Calculated properties

According to DFT-r2SCAN, Cu2Sb-type manganese aluminum germanide has a G-modulus of 72 GPa and a Young's modulus (Y) of 177 GPa.

According to r2SCAN+rVV10, a tetragonal Pt3Ge(112)/half-Heusler yttrium platinum antimonide (110) stack has a minimum interfacial distance of 2.38 Å and an interfacial dipole of 1.48 eV.

According to r2SCAN+rVV10, Fm-3m ScS(100) on Fm-3m Cu(100) has a work of separation W_sep of 1.56 J/m², a minimum interfacial distance of 2.86 Å and a contact potential difference of -1.76 eV.

According to HSE06 with spin–orbit coupling, Si0.5Ge0.5/Si0.125Ge0.875 on Si0.5Ge0.5(001) has a conduction band offset of Si0.125Ge0.875 with respect to Si0.5Ge0.5 of 0.204 eV, a valence band offset of Si0.5Ge0.5 with respect to Si0.125Ge0.875 of -0.395 eV, a calculated band gap of Si0.5Ge0.5 of 0.968 eV and a calculated band gap of Si0.125Ge0.875 of 0.777 eV.

At the r2SCAN+rVV10 level, a trigonal tellurium(10-10)/zinc-blende zinc telluride (110) stack shows a work of separation W_sep of 0.382 J/m², a minimum interfacial distance of 2.92 Å and an interfacial dipole of -0.515 eV.

At the HSE06 with spin–orbit coupling level, the interface of Zn0.8125Cd0.125Mg0.0625S0.3125Te0.6875 with Al0.4375Ga0.5625As0.3125Sb0.6875 grown on Hg0.25Mg0.75Se(110) shows a valence band offset of Zn0.8125Cd0.125Mg0.0625S0.3125Te0.6875 with respect to Al0.4375Ga0.5625As0.3125Sb0.6875 of -0.727 eV, a calculated band gap of Zn0.8125Cd0.125Mg0.0625S0.3125Te0.6875 of 1.59 eV and a calculated band gap of Al0.4375Ga0.5625As0.3125Sb0.6875 of 1.16 eV.

At the r2SCAN+rVV10 level, a cubic calcium oxide (100)/tetragonal platinum(II) sulfide (001) stack, coincidence cell 2 shows a work of separation W_sep of 0.388 J/m², a minimum interfacial distance of 3.13 Å and an interfacial dipole of -0.940 eV.

According to r2SCAN+rVV10, a hexagonal YCu5(0001)/cubic cadmium sulfide (111)A stack has a minimum interfacial distance of 2.71 Å and an interfacial dipole of -0.798 eV.